According to r²SCAN+rVV10 with HSE06 band edges, a Bi dopant on a Se site (BiSe) in ordered GeSe₀.₂₅S₀.₇₅ (P1̄) (an ordered alloy) (remark: such peaks were too low in GaN; this method missed its lab check on levels) has an emission peak if radiative (electron capture at charge 0) of 0.82 eV. According to r²SCAN with HSE06 band edges, Cu on Zn's site in MgZn3Se4 (P-43m) (an ordered alloy) (remark: such peaks were too low in GaN; this method missed its lab check on levels) has an emission peak if radiative (electron capture at charge 0) of 1.43 eV. At the r²SCAN with HSE06 band edges level, W at an interstitial site (Wᵢ) in B-Nb₂O₅ (remark: a lower state may be missing; an unsure finite-size correction; the guest may have taken a host atom's site; such peaks were too low in GaN) shows an emission peak if radiative (hole capture at charge +4) of 1.61 eV. According to r²SCAN with HSE06 band edges, W on Zn's site in MgZnO2 (Pmc21) (an ordered alloy) (remark: an unsure finite-size correction; such peaks were too low in GaN) has an emission peak if radiative (hole capture at charge +2) of 0.89 eV. According to r²SCAN+rVV10 with HSE06 band edges + a polaron self-interaction correction, Bi on Mg's site in MgZnSe2 (P-4m2) (an ordered alloy) (remark: such peaks were too low in GaN) has an emission peak if radiative (hole capture at charge 0) of 1.31 eV. According to r²SCAN+rVV10 with HSE06 band edges, P at an interstitial site (Pᵢ) in rhombohedral Bi₂Te₃ (R3̄m) (remark: a lower state may be missing; such peaks were too low in GaN; this method missed its lab check on levels) has an emission peak if radiative (hole capture at charge -1) of 0.33 eV. According to r²SCAN+rVV10 with HSE06 band edges, interstitial Ta in Mg3CdTe4 (P-43m) (an ordered alloy) (remark: a lower state may be missing; such peaks were too low in GaN) has an emission peak if radiative (hole capture at charge +1) of 1.39 eV. According to r²SCAN with HSE06 band edges, W on Al's site in InAlP2 (P-4m2) (remark: such peaks were too low in GaN) has an emission peak if radiative (hole capture at charge 0) of 1.24 eV.